First-principles data

| crystal | system | method | remark | ¹⁷O QCC (C_Q) [MHz] | asymmetry parameter of the nuclear quadrupole interaction |
|---|---|---|---|---|---|
| amorphous InGaZnO4 (cooled at 3 K/ps) | O atom (bonded to 1 In and 2 Ga; 3.12 Å from the defect) at an O vacancy (charge 0; the missing O was bonded to 1 In and 2 Ga; nearest metals Ga at 1.7 Å, In at 1.9 Å, Ga at 2.4 Å, In at 3.3 Å and Ga at 3.4 Å) | r²SCAN | such values missed their lab check; a learned potential made the glass | 5.59 | 0.36 |